Computed values

zinc-blende ZnTe, lead replacing zinc by HSE -> zero-phonon line energy E$_{ZPL}$ for capture of an electron by the defect with charge +1 1.67 eV, lattice relaxation energy for electron capture by the +1 charge state 0.25 eV, mean phonon energy ħω for electron capture at q = +1 17 meV, classical barrier height E$_{b}$ for radiationless electron capture at defect charge +1 1.98 eV, E$_{em}$ (radiative e⁻ capture, initial charge +1) 1.42 eV, full width at half maximum of the emission band at 300 K for electron capture at charge +1 0.27 eV